## Zr(C₂H₅)I₃/D0_23-ZrAl₃(110) (Al-terminated)
rev-vdW-DF2 results
shortest Zr–Al bond length between adsorbate and surface: 2.91 Å
nearest-neighbor distance from adsorbate Zr to surface Zr: 3.02 Å
shortest C–Al bond length between adsorbate and surface: 2.20 Å
shortest I–Al bond length between adsorbate and surface: 2.75 Å
d(Zr–C) in the adsorbate: 2.49 Å
d(Zr–H) in the adsorbate: 2.16 Å